Simulation summary

- cubic spinel cadmium chromite: DFT (r2SCAN) density 5.84 g/cm³, energy above competing phases -32 meV/atom, cohesive energy 4.90 eV/atom [expt.: density = 5790 kg/m³]
- Ca₃Pt₂Ga₂ [Pbcm, orthorhombic], (100) slab: DFT (r2SCAN) surface energy 0.8 J/m²
- LiTi₂O₄ spinel, (100) slab, slab: large: DFT (r2SCAN) adsorption energy of OH by r2SCAN -1.50 eV
- ErMoO₄Br [P1̄, triclinic]: DFT (r2SCAN) volume 17 Å³ per atom
- rock-salt CaS [Fm-3m]: the study of doping limits (r2SCAN+rVV10, against HSE06's band edges) n-type doping limit below the conduction-band bottom -1.44 eV, p-type doping limit above the valence-band top -0.57 eV, lower doping limit -1.44 eV
- pyrochlore Sm₂Hf₂O₇: hybrid DFT (HSE06) (remark: 4f levels left out) calculated least direct gap 5.24 eV, calculated band gap with spin-orbit coupling 5.15 eV
- Cs₁₂PdIr₃F₂₈ [Immm, orthorhombic], (110) slab: DFT (r2SCAN) surface energy 0.2 J/m²
- Ag3GeS4 [I-42m]: r2SCANh calculated band gap 0.0 eV
- Ti₃TaIn₂ [Cmmm, orthorhombic]: r2SCAN+rVV10 (remark: the magnetic order is undecided) net moment 0.0 μB per atom
- Nb₂Be₃Si [Fmmm, orthorhombic], point defect Sᵢ: DFT (r2SCAN) binding energy of one added S atom -2.00 eV, volume that one added S atom takes up 16.3 Å³, change of the cell's net moment with one S atom added 0.00 μB
- CsErZnTe3 [Cmcm]: hybrid DFT (HSE06) (remark: 4f levels left out) calculated least direct gap 2.16 eV, calculated band gap with spin-orbit coupling 1.91 eV [expt.: band gap = 2.12 eV (approximate value)]
- Y4PtO4(PO4)3 [P1]: DFT (r2SCAN) energy of formation -2.8 eV per atom
- NaBa₈Ag₇Te₈F₈ [I4̄m2, tetragonal]: r2SCAN+rVV10 net moment 0.0 μB per atom
- Pd5HgP [P4/mmm]: DFT (r2SCAN) shear modulus 49 GPa, Young's modulus 134 GPa
- La4Ni3FeO12 [P-1]: DFT (r2SCAN) (remark: the magnetic order is undecided) net moment 0.4 μB per atom
- gamma-Nb₄N₃ [I4/mmm, tetragonal], point defect Beᵢ: DFT (r2SCAN) volume that one added Be atom takes up 6.7 Å³, change of the cell's net moment with one Be atom added 0.00 μB